Simulation summary

| Crystal | Space group | Case | Theory | Calculated band gap [eV] |
|---|---|---|---|---|
| CsLi2Sb | Pmmn | (100) surface, 9.5 Å film | hybrid DFT (HSE06) | 1.62 |